Task: estimate the r2SCAN+rVV10 shifted to the HSE06 gap result for HfF4·3H2O (#14).
Answer: long-wavelength index of refraction 1.50, high-frequency dielectric constant 2.25, index of refraction at 589 nm 1.51, long-wavelength Δn 0.052, birefringence Δn at 589 nm 0.054 and Abbe number 92

Task: estimate the r2SCAN shifted to the HSE06 gap result for Rb2PdO2 (Immm).
Answer: long-wavelength index of refraction 2.01, high-frequency dielectric constant 4.04, index of refraction at 589 nm 2.07, long-wavelength Δn 0.276, birefringence Δn at 589 nm 0.324 and Abbe number 22